Computed values

Crystal	Case	Functional	Remark	Result
Rh(CO)2 adsorbed on the Rh(111) surface precovered with 9.9 × 10^14 O atoms/cm²	supercell area of 1.01 nm²	optB88-vdW//rev-vdW-DF2	the same calculation in rev-vdW-DF2 missed its lab check on clean surfaces; the search may have missed a lower arrangement of the layer	formation energy (reference phases: Rh(s), CH4(g), H2O(g), H2(g)) 3.25 eV; ΔE_ads relative to the clean surface (positive = weaker adsorption) 0.83 eV
Co(CH2CCH2) adsorbed on the Co (0001) facet	-	r2SCAN+rVV10//rev-vdW-DF2	the same calculation in rev-vdW-DF2 missed its lab check	formation energy, ΔE_form, using solid Co, CH4 gas and H2 gas as references 3.75 eV
interstitial O in loosely packed, low-density amorphous InGaZnO4 (5.24 g/cm³)	at a site where it rests at charge 0 as a peroxide ion, with O bonded to Ga at 1.99 Å, In at 2.21 Å, and O bonded to Zn at 2.07 Å, In at 2.25 Å, Zn at 2.29 Å, Fermi level at the conduction band minimum, against ½O2	DFT-r2SCAN	a learned potential made the glass; not checked against measurements, and a related check on crystals missed; a single hole may be bound too weakly; one site in one model; a lower form of another sort isn't counted; the holes would rather be in the valence band	formation energy at charge -1 0.20 eV
interstitial H atom in the vicinity of the a-SiO2/a-InGaZnO4 interface	on the a-InGaZnO4 side, 4.0 Å from interface 2, bonds: 1 O at charge +1, 1 Ga at charge -1, Fermi level at the valence band maximum of a-InGaZnO4, chemical potential from H2 molecules	HISS	one site in one model; its depth differs with its charge; not checked against measurements	formation energy of the defect with charge q = +1 -3.88 eV
atomic O on O-precovered Mo(110) (10.7 O/nm²)	supercell area of 1.12 nm²	optB88-vdW//rev-vdW-DF2	the same calculation in rev-vdW-DF2 missed its lab check on clean surfaces; the layer has a lower arrangement that the search missed	energy of formation from H2O(g) and H2(g) -1.37 eV; ΔE_ads relative to the clean surface (positive = weaker adsorption) 0.54 eV
O adatom on Ir(111) already carrying 13.6 F atoms/nm²	supercell area of 1.03 nm²	rev-vdW-DF2	this method missed its lab check on clean surfaces	energy of formation from H2O(g) and H2(g) 1.38 eV; ΔE_ads relative to the clean surface (positive = weaker adsorption) 0.94 eV
self-trapped holes (a peroxide at charge +2) in amorphous In-Zn oxide (In:Zn = 1:3)	on atoms within a few Å of an O site at the top of the valence band, originally bonded to Zn at 1.96 Å, Zn at 2.03 Å, In at 2.17 Å, In at 2.18 Å, Fermi level at the conduction band minimum, against the perfect film	HSE06 (relaxed in HSE06)	a learned potential made the glass; not checked against measurements, and a related check on crystals missed; one site in one model	formation energy at charge +2 2.51 eV
BN(C(CH3)(NCH(CH3)2))(CH(CH3)2) adsorbed on Cu(111)	-	RPBE//rev-vdW-DF2	the same calculation in rev-vdW-DF2 missed its lab check	formation energy relative to BH3(g), NH3(g), CH4(g) and H2(g) 8.24 eV
F_O in amorphous Ga-Zn oxide (Ga:Zn = 1:2)	in place of an O atom that was bonded to Ga at 1.83 and 1.85 Å and Zn at 1.99 Å, Fermi level at the bottom of the conduction band, with 1/2 F2 and 1/2 O2 as references	DFT-r2SCAN	a learned potential made the glass; not checked against measurements; one site in one model	formation energy at charge +1 -0.26 eV; formation energy at charge -1 1.08 eV
CH2CNCH2 adsorbed on Si-terminated IrSi(011) (axes b < a < c)	-	optB88-vdW//rev-vdW-DF2	the same calculation in rev-vdW-DF2 missed its lab check	energy of formation from CH4(g), NH3(g) and H2(g) 3.66 eV
a Si vacancy near the interface of SiO2 on 4H-SiC(11-20)	5.3 Å into the 4H-SiC from interface 2, at a site bonded to 4 C, Fermi level at the VBM of 4H-SiC, against Si	DFT-r2SCAN	one site in one model; not checked against measurements	formation energy of the defect with charge q = -1 8.43 eV; formation energy of the defect with charge q = -2 10.42 eV; formation energy of the defect with charge q = -3 12.90 eV; formation energy of the defect with charge q = -4 15.81 eV
Al(CH3)2ClF adsorbed on Al-terminated γ-TiAl(110)	-	r2SCAN+rVV10//rev-vdW-DF2	the same calculation in rev-vdW-DF2 missed its lab check; the slab's lower magnetic state isn't used	formation energy referenced to solid Al and gas-phase CH4, HCl, HF and H2 -3.13 eV